## Ag3Au3O4 (silver gold oxide) (R-3m, rhombohedral)
DFT-HSE06 results
bulk modulus B_0: 43 GPa